PBEsol predicts that CoNi6AgAl8 (Cmmm) has a magnetization M of 0.02 μ_B/atom. r2SCAN gives Ni₃Te₄ (C2/m, monoclinic) an electronic density of states near the Fermi level (within about 0.2 eV) of 0.564 states/eV per atom. PBEsol gives TiWMn₄ (P3̄m1, trigonal) an electronic density of states near the Fermi level (within about 0.4 eV) of 1.331 states/eV per atom. PBEsol predicts that Pd₂Fe₂Co₃ (R3m, rhombohedral) has an electronic density of states near the Fermi level (within about 0.2 eV) of 1.042 states/eV per atom, a spin polarization near EF of -62.69 % and a maximum local spin moment of 2.776 Bohr magnetons. MACE-MPA-0 (machine-learned potential) predicts that Al₇PAs₆ (R3m, rhombohedral) has a formation energy from the elements of -0.50 eV atom⁻¹. B3PW91 predicts that Ag₂HgSnS₂Se₂ (Fmm2, orthorhombic) has a lowest photon energy hν with α ≥ 10 μm⁻¹ of 2.152 eV, a reflectivity R(λ = 589 nm) of 24.88 %, a real refractive index (589 nm) of 2.916, a real refractive index (193 nm) of 2.145 and an absorption index k at 193 nm of 1.215. SevenNet-l3i5 (machine-learned potential) predicts that Co₅PdMn₂ (R3m, rhombohedral) has a C11 of 372.0 GPa, a C12 of 246.7 GPa, a C13 of 83.28 GPa, a C33 of 346.6 GPa and a C44 of -52.00 GPa. PBEsol predicts that BaMgAu (P4/nmm, tetragonal) has a compression modulus of 25 GPa. PBEsol predicts that Ti3TaCo4Ge4 (Pmm2) has a density ρ of 8.779 g/cm³, a ⟨dNN⟩ of 2.531 angstrom, a cell parameter a of 3.415 angstrom, a cell parameter along the b axis of 3.788 angstrom, a cell length c of 12.44 angstrom and a mean Ge-site bond distance (CN = 12) of 2.719 angstrom. LDA gives ScSb₃Se₄Te₂ (Cm, monoclinic) (ε_[010] = -1%, uniaxial) a CBM effective mass of 0.29 m₀. HSE06 gives ZrTiPd₂Cu₂Al₂ (P4̄m2, tetragonal) (ε_[001] = +1.5%, uniaxial) an electronic density of states near the Fermi level (within about 0.2 eV) of 0.292 states/eV per atom. SCAN+rVV10 gives InAlO₃ (R3c, rhombohedral) a theoretical Eg of 3.07 eV.